DFT results

formula	system	method	remark	log10(r(Ru(0001))/r(bare HfO2)) at 350 °C
clean Ru(0001) relative to clean a-HfO2	initial uptake of bis(ethylcyclopentadienyl)ruthenium with no inhibitor, precursor pressure at the surface 10 Pa	transition-state theory on optB88-vdW//r²SCAN+rVV10 (no better than guessing on published processes)	r2SCAN+rVV10 missed its lab check on sticking probabilities; first steps on ideal surfaces, not a film's selectivity; one patch of a glass that a learned potential made; this approach missed its lab check on selectivity; uptake on Ru(0001) may be too high; uptake on bare HfO2 may be too low	12.0